First-principles data

With r²SCAN, we obtain for the (100) facet of HgAg2GeTe4 (I-42m) (6.3 Å film) an ionization energy of 5.38 eV. Calculations on a (100)-oriented film of ScNaK2F6 (about 12 Å thick, with Br for the outermost F) with r²SCAN yield an ionization energy of 7.57 eV. Calculations on the (010) facet of In2CuSe3Cl (Cm) (6.1 Å film) with LDA yield an ionization energy of 5.57 eV. With PBEsol, we obtain for the (110) facet of InScFr2Cl6 (Fm-3m) (7.7 Å film) an ionization energy of 6.21 eV. With r²SCAN, we obtain for the (11-20) facet of Ba2SeTe (R-3m) (9.5 Å film) an ionization energy of 4.15 eV. Calculations on the (11-20) facet of ScYCSe (P6_3mc) (9.0 Å film) with PBEsol yield an ionization energy of 3.89 eV. Calculations on a neutral Ta vacancy in a sheet of NaTaOCl4 (28-atom cell) with HSEsol yield an ionization energy of 8.40 eV. With LDA, we obtain for the (010) facet of Ca2N2I (C2/c) (8.1 Å film) an ionization energy of 3.00 eV. With r²SCAN, we obtain for the (100) facet of CeSr2O4 (Pbam) (12.1 Å film) an ionization energy of 5.19 eV. Calculations on the (100) facet of AgLuTe2 (P-42_1m) (13.7 Å film) with SCAN+rVV10 yield an ionization energy of 5.58 eV. With HSE06+D3(BJ), we obtain for a free-standing 2D crystal of MoWS2Te2 (Pm) (1 layer) (remark: doubtful) an ionization energy of 6.21 eV. Calculations on the (010) facet of ZrLa2CaO6 (P2_1/c) (6.0 Å film) with HSE06 yield an ionization energy of 5.92 eV. Calculations on the (010) surface of K2BeO2 (P21/c) (11.5 Å film) with r²SCAN yield an ionization energy of 3.42 eV. Calculations on the (11-20) facet of ZnHg2Te3 (P3m1) (9.0 Å film) with LDA yield an ionization energy of 5.26 eV. Calculations on a free-standing 2D crystal of Hf3S4Se2 (P31m) (3 layers) with HSE06+D3 (remark: doubtful) yield an ionization energy of 6.52 eV. Calculations on the (010) facet of AlScO3 (P2_1/m) (8.1 Å film) with r²SCAN+rVV10 yield an ionization energy of 5.62 eV. With PBEsol, we obtain for the (010) surface of Li2ZnGeO4 (Pmn21) (11.0 Å film) an ionization energy of 6.15 eV. With PBEsol, we obtain for the (101) facet of OsRb2O4 (I-42m) (15.2 Å film) an ionization energy of 4.05 eV. With LDA+U, we obtain for a free-standing 2D crystal of CrSCl (Pmmn) (2 layers) an ionization energy of 6.86 eV. With HSE06, we obtain for the (100) facet of RhCs4O4 (I4/m) (8.6 Å film) (remark: not the ground state) an ionization energy of 2.87 eV. With PBEsol, we obtain for the (100) facet of alpha-cristobalite GeO2 (10.0 Å film) an ionization energy of 8.28 eV. Calculations on a neutral Se vacancy (VSe) (site 3 of 3) in a sheet of Ga2In2Se3Te (32-atom cell) with vdW-DF2 (remark: doubtful) yield an ionization energy of 5.78 eV. Calculations on a free-standing 2D crystal of BSe (R3m) (1 layer) with rev-vdW-DF2 yield an ionization energy of 5.84 eV. Calculations on the (100) surface of Na2MgSnSe4 (I-4) (17.2 Å film) with HSE06 yield an ionization energy of 6.39 eV.